DFT results

crystal	symmetry	functional	average volume per atom [Å³/atom]
Al2SbAs	P3m1	r²SCAN+rVV10	25.9